First-principles data

cubic HfO2 (110)/ferroelectric orthorhombic ZrO2 (110) | r²SCAN+rVV10 with HSE06 band edges | valence band offset (film relative to the substrate) 0.514 eV | conduction band offset (film relative to the substrate) 0.445 eV
cubic BaF2 (111)/cubic KCl (100) | r²SCAN+rVV10 with HSE06 band edges | valence band offset (film relative to the substrate) -1.93 eV | conduction band offset (film relative to the substrate) 0.312 eV
hexagonal WS2 (0001)/orthorhombic Al4CO4 (010) | r²SCAN+rVV10 with HSE06 band edges | valence band offset (film relative to the substrate) 2.91 eV | conduction band offset (film relative to the substrate) -0.792 eV
Fm-3m Ar(110) on Pnma Ca3SiO(001) | r²SCAN+rVV10 with HSE06 band edges | valence band offset (film relative to the substrate) -9.67 eV | conduction band offset (film relative to the substrate) 0.192 eV
cubic Ba2MgWO6 (100)/cubic Ge (100) | r²SCAN+rVV10 with HSE06 band edges | valence band offset (film relative to the substrate) -3.21 eV | conduction band offset (film relative to the substrate) 0.410 eV
orthorhombic BiF3 (101)/rhombohedral KLuS2 (0001) | r²SCAN+rVV10 with HSE06 band edges | valence band offset (film relative to the substrate) -2.38 eV
tetragonal MgF2 (101)/grossite CaAl4O7 (100) | r²SCAN+rVV10 with HSE06 band edges | valence band offset (film relative to the substrate) -2.35 eV | conduction band offset (film relative to the substrate) 1.40 eV
trigonal MgBr2 (0001)/cubic Si (111) | r²SCAN+rVV10 with HSE06 band edges | valence band offset (film relative to the substrate) -2.85 eV | conduction band offset (film relative to the substrate) 1.49 eV
rhombohedral CaSnF6 (01-12)/4H SiC (10-10) | r²SCAN+rVV10 with HSE06 band edges | valence band offset (film relative to the substrate) -4.65 eV | conduction band offset (film relative to the substrate) 0.180 eV
cubic RbCl (100)/orthorhombic InI (010), coincidence cell 2 | r²SCAN+rVV10 with HSE06 band edges | valence band offset (film relative to the substrate) -2.79 eV | conduction band offset (film relative to the substrate) 2.09 eV
orthorhombic SrN6 (001)/cubic SiGe (110) | r²SCAN+rVV10 with HSE06 band edges | valence band offset (film relative to the substrate) -2.72 eV | conduction band offset (film relative to the substrate) 1.19 eV
cubic SrO (100)/monoclinic PbTi3O7 (100) | r²SCAN+rVV10 with HSE06 band edges | valence band offset (film relative to the substrate) -0.191 eV | conduction band offset (film relative to the substrate) 1.30 eV
Fm-3m BaS(100) on P42/ncm AuBr(001) | r²SCAN+rVV10 with HSE06 band edges | valence band offset (film relative to the substrate) 0.246 eV | conduction band offset (film relative to the substrate) 0.808 eV
F-43m GaP(110) on Pbam Ca2SnO4(101) | r²SCAN+rVV10 with HSE06 band edges | valence band offset (film relative to the substrate) 2.14 eV | conduction band offset (film relative to the substrate) -0.119 eV
Fm-3m AgCl(100) on P4/mmm K2PdCl4(111) | r²SCAN+rVV10 with HSE06 band edges | valence band offset (film relative to the substrate) 1.31 eV | conduction band offset (film relative to the substrate) 0.617 eV
tetragonal InGaAs2 (001) [zincblende (100)]/orthorhombic CuSbS2 (001) | r²SCAN+rVV10 with HSE06 band edges | valence band offset (film relative to the substrate) 0.745 eV | conduction band offset (film relative to the substrate) -0.335 eV
monoclinic BiVO4 (11-1)/hexagonal GaN (10-10) | r²SCAN+rVV10 with HSE06 band edges | valence band offset (film relative to the substrate) -0.523 eV | conduction band offset (film relative to the substrate) -0.584 eV
rhombohedral Al2O3 (0001)/α-Mg3Sb2 (0001), coincidence cell 2 | r²SCAN+rVV10 with HSE06 band edges | valence band offset (film relative to the substrate) -4.69 eV | conduction band offset (film relative to the substrate) 2.99 eV
cubic NaCl (100)/monoclinic PbTi3O7 (001) | r²SCAN+rVV10 with HSE06 band edges | valence band offset (film relative to the substrate) -1.01 eV | conduction band offset (film relative to the substrate) 2.38 eV
trigonal GaPO4 (10-10)/rhombohedral Ga2O3 (01-12), coincidence cell 2 | r²SCAN+rVV10 with HSE06 band edges | valence band offset (film relative to the substrate) -2.19 eV | conduction band offset (film relative to the substrate) -0.114 eV
cubic NaBr (100)/tetragonal AlInP2 (100) [zincblende (110)] | r²SCAN+rVV10 with HSE06 band edges | valence band offset (film relative to the substrate) -1.86 eV | conduction band offset (film relative to the substrate) 1.29 eV
tetragonal AlInP2 (100) [zincblende (110)]/L-Mg2NF (001) | r²SCAN+rVV10 with HSE06 band edges | valence band offset (film relative to the substrate) 1.23 eV | conduction band offset (film relative to the substrate) -0.256 eV
rock-salt LiF (100)/tetragonal SrHCl (001), coincidence cell 2 | r²SCAN+rVV10 with HSE06 band edges | valence band offset (film relative to the substrate) -2.61 eV | conduction band offset (film relative to the substrate) 4.20 eV
cubic SiGe (110)/orthorhombic PdSe2 (001) | r²SCAN+rVV10 with HSE06 band edges | valence band offset (film relative to the substrate) -0.210 eV